{"compound": "(311)-oriented ordered GaAs₀.₂₅P₀.₇₅ surface", "space_group": "P-43m, no. 215", "method": "r²SCAN+rVV10", "surface energy [J/m2]": 1.21}
{"compound": "Pt₄Cu₃CaO₁₂", "space_group": "Im-3, no. 204", "method": "DFT-r2SCAN", "theoretical density [g/cm3]": 9.46, "formation energy ΔEcp relative to the most competing phases [meV per atom]": 38}
{"compound": "(111)-oriented thenardite-type Ag₂SO₄ surface", "method": "r²SCAN+rVV10", "E_vac − E_VBM [eV]": 5.56}
{"compound": "Ru₉Li", "space_group": "P-3m1, no. 164", "method": "DFT-r2SCAN", "E_form [eV per atom]": 0.02}
{"compound": "V₂HfN₃", "space_group": "P2/c, no. 13", "method": "DFT-r2SCAN", "compression modulus [GPa]": 230}
{"compound": "Sr2Bi2O7", "space_group": "Fd-3m", "method": "BEEF-vdW, with faces that a learned potential relaxed and DFT didn't", "5 nm particle formation energy from slabs optimized with a machine learning potential rather than DFT [eV per atom]": -1.582}
{"compound": "SrO₂", "space_group": "I4/mmm, no. 139", "method": "r²SCAN0", "high-frequency dielectric constant ε∞": 2.90, "lowest zone-centre optical mode frequency [cm-1]": 141, "maximum phonon frequency ω_max at Γ (with NAC) [cm-1]": 1001}
{"compound": "HfHgO₃", "space_group": "R-3c, no. 167", "method": "DFT-HSE06", "net magnetic moment μ [μ_B/atom]": 0.00}
{"compound": "NiHfO3", "space_group": "R3c", "method": "DFT-PBEsol", "compression modulus [GPa]": 190}
{"compound": "Sc₃N₂S", "space_group": "P6₃/mmc, no. 194", "method": "DFT-r2SCAN", "computed band gap Eg [eV]": 0.00}
{"compound": "(100)-oriented Cu₄O₃ surface", "space_group": "I4₁/amd, no. 141", "method": "r²SCAN+U+rVV10", "surface energy [J/m2]": 1.32}
{"compound": "AlN", "lab value": "density = 3.255 g/cm³ (ceramic, 98-99.8% purity), cohesive energy = 5.76 eV per atom (heats of formation)", "method": "DFT-r2SCAN", "theoretical density [g/cm3]": 3.27, "formation energy ΔEcp relative to the most competing phases [meV per atom]": -1623, "cohesive energy per atom [eV per atom]": 5.82}